{"compound": "GaAs", "system": "Be–vacancy defect pair (Be_Ga–V_Ga), charge state -1, Cs symmetry", "method": "RPBE at r2SCAN's lattice", "remark": "the ground state's spin is unsure", "mean distance from Be to 4 As neighbours (for the defect's Be, 64-site cell, one k-point) [Å]": 2.288}